DFT results

Fe4MoHf (space group F-43m), Zr(Hf) defect, 1-in-4 replacement by r²SCAN → lattice constant a 6.927 angstrom, avg. dopant–NN distance (16 neighbors) 2.913 angstrom, relative change in volume per atom 0.340 %
Al5CuNi3Co (space group P4mm) by r²SCAN → lattice constant a 2.887 angstrom, unit-cell edge length c 14.29 angstrom
PbSnS2 (space group R3m), N substituting for S (6-fold site), 1 in 14 by r²SCAN+rVV10 → lattice constant a 3.943 angstrom, unit-cell edge length c 22.54 angstrom, avg. dopant–NN distance (6 neighbors) 2.767 angstrom, relative change in volume per atom -3.349 %
Hg2Cd2Se3Te (space group R3m), Br(Te) defect, 1-in-4 replacement by r²SCAN → lattice constant a 4.448 angstrom, unit-cell edge length c 43.56 angstrom, avg. dopant–NN distance (4 neighbors) 3.036 angstrom, relative change in volume per atom 0.961 %
Sn3TiSSe7 (space group P3m1), P(Se) defect (site 4 of 7), 1-in-28 replacement by r²SCAN+rVV10 → lattice constant a 3.737 angstrom, unit-cell edge length c 24.66 angstrom, avg. dopant–NN distance (3 neighbors) 2.608 angstrom, relative change in volume per atom -0.374 %
Pd5SnP (space group P4/mmm), Ge substituting for Sn, 1 in 4 by r²SCAN → lattice constant a 3.940 angstrom, unit-cell edge length c 6.963 angstrom, avg. dopant–NN distance (12 neighbors) 2.804 angstrom, relative change in volume per atom -1.018 %
Ag5Pt (space group P-62m) by r²SCAN → lattice constant a 4.979 angstrom, unit-cell edge length c 4.720 angstrom, density ρ 12.03 g cm⁻³, ⟨d_NN⟩ 2.847 angstrom, smallest interatomic separation 2.822 angstrom
SnAgLu (space group P-62m), Au(Ag) defect, doped with 16.7% gold by r²SCAN → lattice constant a 7.271 angstrom, unit-cell edge length c 4.411 angstrom, avg. dopant–NN distance (12 neighbors) 3.165 angstrom, relative change in volume per atom -0.238 %